Formula & Space group & Theory & Remark & Electron band mass [m_0] \\
\hline
AlPSSe3 & #1 & r2SCAN-L & - & 0.72 \\
CaZnMo2O8 & #82 & LDA & - & 1.20 \\
Ba2Sr2AsSe2I & #10 & rev-vdW-DF2 & - & 0.39 \\
CsSeO4 & #2 & OFR2 & doubtful: it relaxed to a cell whose proportions differ from the given one's by over 8% & 1.54 \\
Cd2HgZnTe2SeS & Pmm2 & r2SCAN+D3(BJ)+SOC & - & 0.07 \\
CsRb2RhF6 & #148 & r2SCAN & doubtful & 3.48 \\
Na2TeO3 & #150 & TASK & - & 1.26 \\
NaLi2YP2 & #164 & r2SCAN & - & 0.46 \\